Formula & Method & Remark & Length of the breaking Al-I bond in the transition state [Å] & ν$_{imag}$ of the transition state (magnitude, slab frozen) [cm^-1] & net charge on the adsorbate at the saddle point (Bader partitioning) [e] & Zero-point vibrational energy correction to the forward reaction barrier [eV] \\
\hline
dissociation of adsorbed AlBrI$_{2}$ into AlBrI* and I* on Al-terminated ZrAl$_{3}$(110) (D0₂₃ structure) & rev-vdW-DF2 & the saddle is mainly another motion than the bond's breaking & 2.85 & 11 & -1.19 & 0.00 \\